Simulation summary

| Crystal | Space group | Case | Theory | Remark | Result |
|---|---|---|---|---|---|
| zinc-blende GaAs | F$\bar{4}$3m, #216 | osmium at the gallium position, charge 0, spin 1/2, about C3v symmetry, nucleus: Os with 4 As at 2.38 to 2.40 Å, part of the defect and with the most spin | DD-PBE0 on HSE06 geometries | transition-metal guests' couplings missed their lab check; sensitive to the k-mesh; the orbital term is left out, and may be large; the isotropic part lacks core polarization | axial ¹⁸⁹Os hyperfine coupling b (A∥ = a + 2b) 77.4 MHz |
| (110)-oriented tungsten with 10.6 × 10¹⁴ hydrogen atoms/cm² added to its bare surface | - | recoil ejection of W from the surface, kick along the outward normal to the W atom, which has 10 W-W and 3 W-H bonds to the surface and lies 1.06 Å below the highest atom, 0.85 nm² cell at 0 K, one trajectory after a recoil of 11.64 eV | r2SCAN molecular dynamics | - | gain in potential energy (at 161.51 fs) 9.82 eV; gain in potential energy (at 208.18 fs) 10.08 eV; gain in potential energy (at 261.05 fs) 10.01 eV |